BaCs2Te2 in P-3m1
functional: r2SCAN+rVV10
ΔHf: -1.5 eV atom⁻¹

K2CuCl3 (potassium trichlorocuprate(I)) in Pnma
functional: r2SCAN+rVV10
volume: 25 Å³/atom

ZrPo3Cl6 in P2
functional: HSE06 with spin-orbit coupling
VBM Rashba splitting coefficient calculated with HSE06: 2.28 eV Å
overall uniaxial spin fraction at the conduction band minimum in HSE06: 95 %
direct–fundamental bandgap difference ΔEg in HSE06 with SOC: 0.06 eV
overall uniaxial spin fraction at the valence band maximum in HSE06: 98 %
HSE06 VBM valley splitting: 0.000 meV

SrSb2S4 in R-3m
functional: r2SCAN+rVV10
static dielectric constant: 79

MgYb2F6 in P2_1/c
functional: DFT (r2SCAN)
density ρ: 7.00 g/cm3
formation energy ΔEcp relative to the most competing phases: 47 meV per atom
cohesive energy: 5.14 eV atom⁻¹

TlSc2C in R-3m
functional: DFT (r2SCAN)
volume: 19 Å³/atom

ScCaSbTe in P4/mmm
functional: r2SCAN with spin-orbit coupling
E_inv (r2SCAN, negative for inverted bands): -0.50 eV

SnSrN in P4/nmm
functional: DFT-PBEsol
volume: 21 Å³/atom